Simulation summary

- H1 Nd1 O1 (space group No. 129): r²SCAN cv at 298 K 0.305 J g⁻¹ K⁻¹
- Ga1 O3 Sc1 (space group No. 15): r²SCAN cv at 298 K 0.569 J g⁻¹ K⁻¹
- In1 Mg1 O4 Rh1 (space group No. 91): r²SCAN cv at 298 K 0.426 J g⁻¹ K⁻¹
- Ho3TaO7 (space group C2221): r²SCAN cv at 298 K 0.275 J g⁻¹ K⁻¹
- chalcostibite CuSbS2 (space group Pnma): r²SCAN+rVV10 cv at 298 K 0.370 J g⁻¹ K⁻¹
- Cl7 Ga2 K1 (space group No. 33): r²SCAN+rVV10 cv at 298 K 0.541 J g⁻¹ K⁻¹
- Al1 As1 S1 Si1 (space group No. 156): r²SCAN+rVV10 cv at 298 K 0.524 J g⁻¹ K⁻¹
- Cs1 Cu1 O1 (space group No. 63): r²SCAN+rVV10 cv at 298 K 0.309 J g⁻¹ K⁻¹
- Al2 S1 Si1 (space group No. 122): r²SCAN cv at 298 K 0.740 J g⁻¹ K⁻¹
- CuInGeS4 (space group I-4): r²SCAN cv at 298 K 0.414 J g⁻¹ K⁻¹
- K1 O8 W2 Y1 (space group No. 15): r²SCAN cv at 298 K 0.361 J g⁻¹ K⁻¹
- CdAl2SeS3 (space group P1): r²SCAN cv at 298 K 0.447 J g⁻¹ K⁻¹
- Ca1 Ge1 O6 Se1 (space group No. 149): r²SCAN cv at 298 K 0.544 J g⁻¹ K⁻¹
- Ag2 Ba1 F8 Sn1 (space group No. 10): r²SCAN cv at 298 K 0.425 J g⁻¹ K⁻¹
- PN2H (space group P2/c): r²SCAN cv at 298 K 0.788 J g⁻¹ K⁻¹
- Cu4 Mn1 S7 Si2 (space group No. 5): r²SCAN cv at 298 K 0.518 J g⁻¹ K⁻¹